| formula | case | functional | remark | log10 r (r in s⁻¹ per free site) from the gas phase at 1 Torr, 25 °C | log10 r (r in s⁻¹ per free site) from the gas phase at 1 Torr, 250 °C | log10 r (r in s⁻¹ per free site) from the gas phase at 1 Torr, 600 °C | log10 of the kinetic constant in s⁻¹ for the adsorbed molecule passing over the barrier at 25 °C | log10 of the kinetic constant in s⁻¹ for the adsorbed molecule passing over the barrier at 250 °C | log10 of the kinetic constant in s⁻¹ for the adsorbed molecule passing over the barrier at 600 °C |
|---|---|---|---|---|---|---|---|---|---|
| (2×1) Si(100) with H on every dimer atom, one each | etch step (*Ge)2(*SiH)SiF + HF(g) → (*Ge)2SiF2 + *SiH2 (HF breaking the Si-Si dimer bond; Ge in place of two of the site's Si neighbours), periodic surface cell, 1.18 nm² in area | transition-state theory on ωB97M-V//r2SCAN+rVV10 | r2SCAN+rVV10 missed its lab check on barriers | -17.5 | -8.6 | -3.8 | -13.5 | -2.4 | 3.5 |